Simulation summary

* Si2Zr in Cmcm, freestanding (110) thin film (t = 0.84 nm), 14-layer slab, Si-terminated on both sides, outermost Si–Si interlayer spacing 0.37 Å before relaxation: PBEsol on rescaled r²SCAN geometries (remark: this method missed its lab check on elements' work functions) workfunction ϕ 5.02 eV
* H/NbSi2(10-12) (adatom, Si-terminated surface, preadsorbed Nb at 16.9 nm⁻²), supercell area of 1.53 nm²: RPBE//rev-vdW-DF2 (remark: the same calculation in rev-vdW-DF2 missed its lab check on clean surfaces; the surface itself rearranges; the layer rearranges into a lower form than its reference; an adsorbed state may be short-lived; the layer is metastable) H2(g)-referenced formation energy -0.76 eV, adsorption energy penalty vs. the clean surface (positive = weaker binding) -0.45 eV
* first intermediate in the aqueous cleavage of the Ge-Ge bond of Ge(GeH3)(OH)2-GeH3 (a cluster model of germanium) by HF2⁻, 4 further explicit waters, etchant at 1 mol/L, associative path; at this point: adduct: ωB97M-V/SMD//B3LYP-D4 WBI of the Ge–Ge bond to the leaving group 0.94, IAO charge on the central Ge atom 0.93 e, partial charge on the leaving germanium from intrinsic atomic orbital analysis 0.26 e, Wiberg bond index of the newly formed Ge–F bond 0.30
* amorphous oxide of In and Zn in the atomic ratio 1:1, O atom (neighbours In at 2.05 Å (which has 5 O), In at 2.09 Å (5 O), In at 2.21 Å (6 O)), melt-quench model no. 7, without defects, 1 eV smearing, energy calibration from the experimental ZnO peak position: LAK with a full core hole on r²SCAN geometries (remark: such values missed their lab check; a learned potential made the glass) X-ray absorption onset E_onset at the O K edge (0.25 Mb criterion) 530.89 eV, O K-edge XAS centroid (528–548 eV) 538.24 eV, location of the 1st of 4 maxima in the O K-edge absorption cross-section 533.7 eV, E_peak (O K-edge XAS, 2nd of 4 peaks) 536.7 eV, O K-edge XANES peak position (peak 3 of 4) 538.9 eV, O K-edge XAS peak position (4th of 4 peaks) 545.2 eV
* hydroxylated monoclinic HfO2(-111), with 2.3 terminal OH and 2.3 bridging OH per nm², reaction OH* + tBuOH → OtBu* + H2O (surface group's replacement), 1.31 nm² cell: r²SCAN+rVV10 (remark: charges from the smooth valence density) q_Bader(reacting H) at the TS 0.66 e
* hexagonal BN, defect pair of a nitrogen-on-boron antisite defect and a boron monovacancy, at the measured lattice, charge +2, C2v symmetry, atom: the other of the defect's two N, with 1 N and 2 B as neighbours: RPBE (remark: the defect's name may not fit its relaxed structure) largest wavenumber from the one-atom partial Hessian (rest of the lattice frozen) 1029 1/cm
* clean (001)-oriented C54 TiSi2 surface, Cl atom (bonded to Ti of the surface) of reacted SiMe2Cl2 (split into C2H6ClSi (on Si and Ti) and Cl (on Ti)), surface coverage 0.64 nm⁻²: r²SCAN+rVV10 (remark: the thin slab distorts; the surface is metastable, as it has a lower form; other products may be lower) adsorbate–substrate bond distance d(Cl–Ti) 2.28 Å, height z (z = 0 at the top heavy atom of the adsorbate-free surface) 2.4 Å
* a shorted capacitor of tetragonal (P4mm) PbTiO3 (001) between Pt(001) electrodes, 17 cation planes thick, ending in TiO2, fcc Pt strained to fit the film, abrupt single-domain model, with Al in place of all the outermost cations at its top interface, polarized toward the top interface, reached by spontaneous reversal from the opposite polarity: RPBE on r²SCAN+rVV10 geometries (remark: not checked against measurements; carriers spilled into the film in r2SCAN+rVV10, so barriers and fields reflect a pinned band edge, not the interface) out-of-plane electric field in the film (negative when opposite to the polarization) -2.1 MV/cm